Calculated properties

When monoclinic Ge4S2TeSe (space group Pm) is calculated with optB86b-vdW (remark: doubtful: the cell and its end members may not have kept one structure), the alloy formation enthalpy from the P21/m parent compounds Ge2SSe and Ge2STe is 10.20 meV atom⁻¹.